First-principles data

When VGeSe4 (P-3m1) (2 + 2 superlattice) is calculated with optB86b-vdW, the spin polarisation near the Fermi level is 38.93 % and the maximum atom-resolved spin moment is 1.077 Bohr magnetons.
We ran DFT-PBEsol on Bi2FeRuO6 (R3, no. 146) ((2,2) superlattice) (remark: doubtful) and found that its spin polarisation near the Fermi level is -14.32 % and its maximum atom-resolved spin moment is 3.694 Bohr magnetons.